{"formula": "monoclinic PbSn2ZnS4", "sg": "Cm", "xc": "r2SCAN meta-GGA", "static dielectric constant": 22.4}
{"formula": "CaMg5Se6", "sg": "C2/m", "case": "at 2 GPa", "xc": "GGA-PBEsol", "static dielectric constant": 15.7}